Simulation summary

DFT-r2SCAN run on InGaZnO4 in the amorphous state, O atom (bonded to 2 In and 2 Zn; 3.18 Å from the defect) at an O vacancy (charge +2; the missing O was bonded to 1 Ga and 3 Zn; nearest metals Zn at 2.1 Å, Zn at 2.1 Å, Ga at 2.1 Å, Zn at 2.3 Å and Ga at 3.1 Å) (remark: not checked against measurements; a learned potential made the glass; without the cell's charged background, about 0.2 eV higher per unit of positive charge; with the core hole its sign may differ) finished: initial-state chemical shift of the O 1s binding energy from its mean in the defect-free film = 0.61 eV, O 1s binding energy shift without final-state effects, relative to the same atom in the absence of the defect = 0.04 eV